monoclinic NaZn(SO4)F [C2/c]; r²SCAN; magnitude of e²qQ/h at the Zn site: 18.5 MHz; highest Zn NQR frequency: 5.38 MHz; electric field gradient Vzz at S: 0.41 ×10²¹ V/m²; EFG asymmetry parameter η at the S site: 0.62; magnitude of e²qQ/h at the S site: 0.690 MHz; highest S NQR frequency: 0.367 MHz
tetragonal Sr4Pt4Si [P4_2/n]; r²SCAN; density of states at the Fermi energy including spin-orbit interaction: 0.46 per eV per atom
orthorhombic SrPdP2 [Cmcm]; r²SCAN; intensity reflection coefficient at 450 nm: 32 %; intensity reflection coefficient at 550 nm: 49 %; intensity reflection coefficient at 633 nm: 56 %; intensity reflection coefficient at 650 nm: 57 %
NaInGe2O6 pyroxene; r²SCAN shifted to the HSE06 gap; refractive index nb at 589 nm: 1.78; refractive index at 589 nm at 9° to the c axis: 1.78; refractive index at 589 nm nearly normal to the bc plane: 1.79